DFT results

With PBEsol, we obtain for a slab cut parallel to the (0001) plane of Ni2Sn3 (about 12 Å thick, with indium in place of the outermost tin) a work function φ of 3.9 eV.

With SOGGA, we obtain for a slab cut parallel to the (010) plane of Au4CuGa (~11 Å thick ({001} of the parent tetragonal lattice), outermost Au replaced by Pt) a work function φ of 5.5 eV.

Calculations on a (11-20)-oriented rhombohedral La2Y3 surface (space group R-3m) (d_slab = 7.2 Å) with r²SCAN+SOC yield a work function φ of 2.9 eV.

With HISS, we obtain for the (010) surface of Ta5Mo3 (space group C2/m) (8.0 Å film) a work function φ of 3.8 eV.

With PBEsol, we obtain for the (101) surface of V2Ir3Zn (space group P4/mmm) (10.7 Å film) a work function φ of 4.5 eV.

Calculations on a (100)-oriented monoclinic Ta2NbW2Mo4 surface (space group C2/m) (d_slab = 19.3 Å) with PBEsol yield a work function φ of 4.3 eV.

Calculations on a (110)-oriented tetragonal LiPdH surface (space group P4/mmm) (d_slab = 9.7 Å) with PBEsol (remark: doubtful) yield a work function φ of 3.3 eV.

Calculations on a (110)-oriented tetragonal Ti2CO surface (space group I41/amd) (d_slab = 9.0 Å) with HSE06 yield a work function φ of 3.0 eV.

Calculations on a slab cut parallel to the (11-20) plane of La2Rh (ca. 8 Å thick) with HSE06 yield a work function φ of 2.9 eV.

Calculations on a (101)-oriented tetragonal Ag5Cu4 surface (space group I4/mmm) (d_slab = 11.3 Å) with PBEsol yield a work function φ of 4.4 eV.

With PBEsol, we obtain for a (010)-oriented orthorhombic Hf6CoPd2 surface (space group Amm2) (d_slab = 6.9 Å) a work function φ of 4.1 eV.

Calculations on a (11-20)-oriented rhombohedral Ti2Cr2C3N surface (space group R-3m) (d_slab = 4.4 Å) with HSE06 yield a work function φ of 4.2 eV.